Calculations on Cr4InAuS8 (space group F-43m) with DFT (r2SCAN) yield a mean electron mass of 0.17 electron masses.